First-principles data

At the r2SCAN+rVV10 level, B6As(10-11) covered by TiAlN2(001) [rock salt (100)] (remark: this method failed a lab check: work of separation) shows a work of separation of 2.31 J/m².

At the r2SCAN+rVV10 level, AgSbF6(100) covered by SiC(100) [F-43m] shows a work of separation of 3.59 J/m², a shortest distance across of 1.60 Å and an interface dipole of 0.608 eV.